gaseous SO3, name: sulfur trioxide by PBE0-D3(BJ)//ωB97X-D3(BJ) (remark: this method's mean absolute error is over its lab check's limit) -> adiabatic electron affinity 2.28 eV